amorphous In-Ga oxide (In:Ga = 3:1), O atom (bonded to 4 In; 3.51 Å from the defect) at interstitial H (charge -1; as a hydroxyl; nearest metals In at 2.6 Å, Ga at 2.6 Å, In at 2.8 Å, In at 2.8 Å and In at 3.1 Å) by LAK on r²SCAN geometries (remark: such values missed their lab check; a learned potential made the glass; it may ionize in a larger cell; metals trap two of the electrons, and in HSE06 such forms are almost never as stable as charge +1; includes a lasting rearrangement of the glass) → oxygen-17 quadrupolar coupling C_Q 1.75 MHz
amorphous InGaZnO4 quenched at 270 K/ps, O atom (bonded to 1 In and 3 Zn; 3.61 Å from the defect) at interstitial H (charge -1; as a hydroxyl; nearest metals In at 2.5 Å, In at 2.5 Å, In at 2.8 Å, Zn at 2.8 Å and In at 3.0 Å) by HSE06 on r²SCAN geometries (remark: such values missed their lab check; a learned potential made the glass; metals trap two of the electrons, and in HSE06 such forms are almost never as stable as charge +1) → oxygen-17 quadrupolar coupling C_Q 1.41 MHz
a-InGaZnO (In:Ga:Zn = 1:2:1), O atom (bonded to 1 In and 2 Ga; 3.63 Å from the defect) (the higher in coupling of 2 such) at an O vacancy holding two H (charge 0; as two H on metals; the missing O was bonded to 1 Ga and 3 Zn; nearest metals Zn at 1.7 Å, Zn at 1.9 Å, Zn at 1.9 Å, Ga at 2.4 Å and In at 3.5 Å) by r2SCAN (remark: such values missed their lab check; a learned potential made the glass; includes a lasting rearrangement of the glass) → oxygen-17 quadrupolar coupling C_Q 6.08 MHz, quadrupolar asymmetry parameter ηQ 0.46
a-InGaZnO (In:Ga:Zn = 2:1:1), O atom (bonded to 3 In; 2.97 Å from the defect) at an O vacancy (charge +2; the missing O was bonded to 2 In and 2 Zn; nearest metals Zn at 1.8 Å, Zn at 2.1 Å, In at 2.3 Å, In at 2.7 Å and Ga at 3.3 Å) by LAK on r²SCAN geometries (remark: such values missed their lab check; a learned potential made the glass; includes a lasting rearrangement of the glass) → oxygen-17 quadrupolar coupling C_Q 4.47 MHz
amorphous In-Ga-Zn oxide (In:Ga:Zn = 5:1:3), O atom (bonded to 3 In and 1 Zn; 3.60 Å from the defect) at an O vacancy (charge 0; the missing O was bonded to 3 In and 1 Zn; nearest metals Zn at 1.6 Å, In at 2.0 Å, In at 2.2 Å, In at 2.4 Å and In at 3.6 Å) by r2SCAN (remark: such values missed their lab check; a learned potential made the glass; it may ionize in a larger cell) → oxygen-17 quadrupolar coupling C_Q -2.66 MHz, quadrupolar asymmetry parameter ηQ 0.46
a-InGaZnO (In:Ga:Zn = 3:1:2), O atom (bonded to 1 In, 1 Ga and 2 Zn; 3.16 Å from the defect) at interstitial H (charge -1; as a hydroxyl; nearest metals Zn at 2.2 Å, In at 2.4 Å, In at 2.6 Å, In at 2.7 Å and Ga at 3.0 Å) by LAK on r²SCAN geometries (remark: such values missed their lab check; a learned potential made the glass; metals trap two of the electrons, and in HSE06 such forms are almost never as stable as charge +1) → oxygen-17 quadrupolar coupling C_Q 1.78 MHz
amorphous indium zinc oxide with an atomic In:Zn ratio of 1:1, O atom (bonded to 3 Zn; to 1 In and 3 Zn without the defect; 3.03 Å from the defect) at an O vacancy (charge 0; the missing O was bonded to 3 In and 1 Zn; nearest metals Zn at 1.8 Å, In at 2.0 Å, In at 2.5 Å, In at 2.7 Å and Zn at 2.8 Å) by LAK on r²SCAN geometries (remark: such values missed their lab check; a learned potential made the glass) → oxygen-17 quadrupolar coupling C_Q 2.25 MHz
amorphous indium gallium oxide with an atomic In:Ga ratio of 1:2, O atom (bonded to 1 In and 2 Ga; 3.76 Å from the defect) at an O vacancy (charge 0; the missing O was bonded to 1 In and 2 Ga; nearest metals Ga at 1.6 Å, Ga at 1.8 Å, In at 2.2 Å, Ga at 3.2 Å and Ga at 3.5 Å) by r2SCAN (remark: such values missed their lab check; a learned potential made the glass) → oxygen-17 quadrupolar coupling C_Q -4.86 MHz, quadrupolar asymmetry parameter ηQ 0.42